crystal	space group	system	theory	result	experimental value
In$_{3}$IrCa	Pnma	193Ir Mössbauer effect	r²SCAN	Mössbauer quadrupole splitting of iridium -0.82 mm/s; iridium electric field gradient (V$_{zz}$) -4.93 ×10²¹ V/m²; asymmetry parameter η of the Ir EFG tensor 0.67	-
CaIrGe2Si	I4mm	-	r²SCAN	Ir quadrupolar coupling constant C$_{Q}$ (absolute value) 66.0 MHz; highest-frequency Ir NQR line 33.0 MHz	-
ordered Sn$_{0.5}$Ge$_{0.5}$Te	Pnma	-	HSE06 with spin–orbit coupling	intrinsic electrical conductivity in the c direction divided by the relaxation time at room temperature 0.00051 ×10¹⁸ per Ω m s; intrinsic electrical conductivity in the c direction divided by the relaxation time at 600 K 0.13 ×10¹⁸ per Ω m s; intrinsic electrical conductivity in the c direction divided by the relaxation time at 900 K 1.0 ×10¹⁸ per Ω m s	-
Ir2MnAl	P4/mmm	-	r²SCAN	iridium electric field gradient (V$_{zz}$) 7.18 ×10²¹ V/m²; asymmetry parameter η of the Ir EFG tensor 0.67; Ir quadrupolar coupling constant C$_{Q}$ (absolute value) 142 MHz; highest-frequency Ir NQR line 76.0 MHz	-
TaFe6P4	P-6m2	-	r2SCAN with spin–orbit coupling	MAE/V -1.46 MJ/m³; magnetic anisotropy energy (MAE) -0.19 meV per magnetic atom	-
ZnIrZr	Cmcm	-	r²SCAN	Ir quadrupolar coupling constant C$_{Q}$ (absolute value) 46.1 MHz; highest-frequency Ir NQR line 23.1 MHz	-
OsSr$_{2}$KO$_{5}$	Immm	189Os Mössbauer effect	r²SCAN	nuclear quadrupole coupling constant of osmium 10.81 mm/s; osmium electric field gradient (V$_{zz}$) 15.2 ×10²¹ V/m²; asymmetry parameter η of the Os EFG tensor 0.56	-
Fe$_{2}$SiO$_{4}$	R-3	temperature: 300 K	r2SCAN+U	lattice thermal conductivity along the a axis 9.5 W/(m·K); κ$_{L}$ along b 9.5 W/(m·K); lattice thermal conductivity along the c axis 9.8 W/(m·K)	Fe2SiO4 (fayalite, Pnma): thermal conductivity = 3 W/(m K) (293 K)
La2Si2O7	P21/c	-	GW (G₀W₀@r2SCAN)	theoretical E$_{gap}$ 7.17 eV	-
Al$_{2}$AuPt$_{9}$	P4/mmm	197Au Mössbauer effect	r²SCAN	Mössbauer quadrupole splitting of gold 0.38 mm/s; gold electric field gradient (V$_{zz}$) 3.59 ×10²¹ V/m²; asymmetry parameter η of the Au EFG tensor 0.00	-
IrCdLa$_{2}$O$_{6}$	P2$_{1}$/c	-	r²SCAN	iridium electric field gradient (V$_{zz}$) -30.3 ×10²¹ V/m²; asymmetry parameter η of the Ir EFG tensor 0.13; Ir quadrupolar coupling constant C$_{Q}$ (absolute value) 597 MHz; highest-frequency Ir NQR line 299 MHz	-
HgKRbO	Imm2	-	r2SCAN+rVV10 shifted to the HSE06 gap	α at 589 nm (direct transitions only) 25 per μm	-